Q: What does LAK on r2SCAN geometries give for an O atom (bonded to 1 In and 2 Ga; 3.51 Å from the defect) at an O vacancy holding two H (charge +2; as one H on metal and a hydroxyl; the missing O was bonded to 2 In and 1 Zn; nearest metals In at 2.0 Å, In at 2.3 Å, Zn at 2.7 Å, Ga at 3.4 Å and Ga at 3.6 Å) in InGaZnO4 in the amorphous phase (remark: such values missed their lab check; a learned potential made the glass; the structure isn't a minimum in HSE06)?
A: The ¹⁷O quadrupolar coupling constant C_Q is -2.91 MHz.

Q: What does rev-vdW-DF2 give for the band of the C-H stretch of CH3 bonded to Si (one mode per cell) on amorphous SiO2 with 4.1 Si-CH3 per nm² (1.5 nm² cell) (remark: not checked against measurements; one small patch, and a learned potential made the glass)?
A: The infrared intensity I⊥ (per cell, field perpendicular to the surface plane) is 0.5 km/mol.

Task: estimate the DFT-LDA result for Ce-doped o-ZrO2 (Pca2₁) at 12.5% cation substitution with clustered dopants (relaxed lattice, Zr28Ce4O64 simulation cell).
Answer: unit-cell parameter a 5.240 Å, b-axis lattice parameter 5.070 Å and unit-cell edge c 5.092 Å

Task: estimate the r2SCAN+rVV10 result for a short-circuited thin-film capacitor of (001)-oriented P4mm PbTiO3 contacted by the RuO2 planes of two SrRuO3(001) electrodes (17 cation planes thick, ending in PbO, cubic perovskite SrRuO3 strained to fit the film, abrupt single-domain model, with Ba in place of all the outermost cations at its top interface, polarized away from the top interface, planes counted from the interface that the polarization points away from) (remark: not checked against measurements).
Answer: out-of-plane polar displacement of cations relative to anions in cation layer 1 0.24 Å, out-of-plane polar displacement of cations relative to anions in cation layer 2 0.25 Å, out-of-plane polar displacement of cations relative to anions in cation layer 3 0.24 Å, out-of-plane polar displacement of cations relative to anions in cation layer 4 0.22 Å, out-of-plane polar displacement of cations relative to anions in cation layer 5 0.26 Å and out-of-plane polar displacement of cations relative to anions in cation layer 6 0.22 Å

Q: What does r2SCAN+rVV10 with PBEsol's Born charges and ε∞ give for the Ruddlesden-Popper phase Ca4Sn3O10 (stress-free, space group P21/c, the ideal Ruddlesden-Popper cell's axes a ≤ b, single domain at 0 K and fixed strain) (remark: the Ruddlesden-Popper cell can't hold tilts that may lower it)?
A: The a-axis static dielectric constant is 13.8, the b-axis static dielectric constant is 13.8 and the static relative permittivity along the c axis is 14.6.

Q: What does TASK on r2SCAN geometries give for the CTB on (111) in CdTe (space group F-43m) (rotational twin, εxx = εyy = +2% (x, y in the twin plane), one twin every 34 Å) (remark: not checked against measurements; a shift away from the gap comes only from the repetition)?
A: The calculated narrowing of the energy gap Eg is -0.012 eV, the VBM shift relative to the perfect crystal is -0.004 eV and the conduction-band-edge shift with respect to the defect-free crystal, ΔE_CBM is 0.008 eV.

Q: What does r2SCAN on r2SCAN+rVV10 geometries give for a free-standing (111) slab of polar orthorhombic (Pca21) HfO2 with 2 cation layers (c as polar axis, F⁻ bound to the positive polar surface and F on O sites of the negative one, areal density 1 per 45 Å² each) (remark: not checked against measurements)?
A: The surface energy per unit area (mean of both faces, relative to the crystal and free HF and H2O at 0 K) is 0.85 J m⁻², the E_rel w.r.t. bulk monoclinic P21/c, HF(g) and H2O(g) at 0 K is 660.9 meV per cation, the relative energy of the parent bulk polymorph, referenced to bulk monoclinic P21/c is 61.7 meV per cation, the reaction energy ΔEr of the bare film with HF, releasing H2O, per pair of charges placed on the faces (negative if exothermic) is -2.847 eV and the E_vac at the face with positive polarisation charge referenced to E_vac at the face with negative polarisation charge is 0.63 eV.

Task: estimate the r2SCAN-D4//ωB97X-D3(BJ) result for the gas-phase ion-pair formation e⁻ + CNMe → CH2NC⁺ + H⁻ + e⁻ (parent molecule: methyl isocyanide) (remark: not checked against measurements).
Answer: thermochemical threshold Eth(0 K) 12.74 eV